Calculated properties

DFT (r2SCAN) predicts that Ba5CaMg3 [P63/mcm] has a formation energy per atom of 0.00 eV/atom.
DFT (r2SCAN) gives Cs2K4Fe2O5 [C2/m] a mean combined spin moment of each Fe atom and the polarization it induces of 3.89 μ_B.
DFT (r2SCAN) predicts that Y3Ir2Ga7 [No. 65] has an absorption cross section per unit volume of a small sphere in water from 400 to 700 nm of 21 μm²/μm³ and an absorption cross section per unit volume of a small sphere in water from 700 to 1350 nm of 5.6 μm²/μm³.
DFT (r2SCAN) predicts that Ca3Mg4Ag4 [No. 71] has a nearest-neighbour Mg–Ag distance of 2.79 angstrom and a nearest-neighbour Ca–Ag distance of 3.20 angstrom.
r2SCAN+rVV10 predicts that Hf2AsS2 [No. 166] has an occupied S 3p band center relative to the Fermi level of -4.06 eV.
r2SCAN+U+rVV10 predicts that CeMnCl6 [No. 12] has a Curie temperature TC of 8.7 K, a mean-field ordering temperature of 14 K, a ΘCW of 14 K, a total magnon bandwidth W_mag of 2.4 meV, a quadratic spin-wave dispersion coefficient of 6.0 meV Å² and an A_exch of 0.06 pJ/m.
r2SCAN+rVV10 shifted to the HSE06 gap predicts that KInGa2Cl8 [No. 164] has a long-wavelength limit of the optical refractive index n∞ of 1.63, a high-frequency dielectric constant of 2.67, a refractive index at a wavelength of 589 nm of 1.66, a zero-frequency electronic birefringence Δn(0) of 0.026, an optical birefringence at 589 nm of 0.026 and a νd of 30.
r2SCAN+rVV10 predicts that C19H18O3 [No. 9] has a nearest-neighbour C–H distance of 1.08 angstrom, a nearest-neighbour C–O distance of 1.36 angstrom and a smallest carbon–carbon separation d_min of 1.37 angstrom.